Computed values

r²SCAN gives orthorhombic In4GaAsSb4 (Imm2) a lattice constant a of 4.512 Å, a cell length b of 4.513 Å, a c of 31.95 Å, a density of 5.568 g/cm3 and a mean nearest-neighbour distance of 2.740 Å.

MS-B86bl gives La3FeBi (R3m) a density of states N(E) averaged over approximately E_F ± 0.4 eV of 0.754 states/eV per atom.

HISS+SOC predicts that hexagonal Li5Ni (P-62m) has a lowest optical-branch frequency at the BZ center (negative for an imaginary mode) of 106.8 cm^-1.

r2SCAN+D3(BJ) predicts that trigonal Zr3S4Te2 (P3m1) (biaxially strained by -3% in the (0001) plane, cell otherwise fixed) has a mean nearest-neighbour distance of 2.614 Å, a shortest Te–neighbor distance in the first coordination shell of 2.884 Å and a distance from tellurium to the furthest atom in its first coordination sphere of 2.887 Å.